Task: estimate the DFT (r2SCAN) result for Cs2KZnF6 (#225).
Answer: mean spins with what they induce (Zn) 1 μB

Task: estimate the r2SCAN+U result for vanadium(II) fluoride (#136).
Answer: mean spins with what they induce (V) 3 μB

Task: estimate the DFT (r2SCAN) result for AgMgZnF6 (#15).
Answer: mean spins with what they induce (Ag) 1 μB

Task: estimate the DFT (r2SCAN) result for Hf3ZrMn2 (P4/mmm).
Answer: mean spins with what they induce (Mn) 3.14 μB

Task: estimate the r2SCAN+U+rVV10 result for KCrVCl6 (#163).
Answer: mean spins with what they induce (Cr) 3 μB and mean spins with what they induce (V) 3 μB

Q: What does DFT (r2SCAN) give for Rb3NaIrO4 (#15)?
A: The mean spins with what they induce (Ir) is 3 μB.

Q: What does DFT (r2SCAN) give for HfTi2Bi (#123) (remark: With all its spins parallel, the crystal lies 64 meV per spin above this order in r2SCAN, which is far less than in the model. So its spins don't follow the model, and none of these values can be relied on)?
A: The mean spins with what they induce (Ti) is 1.42 μB.

Q: What does DFT (r2SCAN) give for MgFeVO4 (#76)?
A: The mean spins with what they induce (Fe) is 4.76 μB and the mean spins with what they induce (V) is 1.78 μB.